First-principles data

At the DFT-r2SCAN level, InEr₃O in Pm-3m shows a magnetic moment per atom of 1.58 Bohr magnetons per atom.

At the DFT-r2SCAN level, NiVBaP₂ in I-4m2 (+1.6% biaxial strain in (110), no Poisson relaxation) shows a magnetic moment per atom of 0.21 Bohr magnetons per atom.